r2SCAN+U predicts that nickel orthovanadate (P4_332) (remark: the magnetic order is undecided) has a net spin moment of 0.46 μ_B/atom.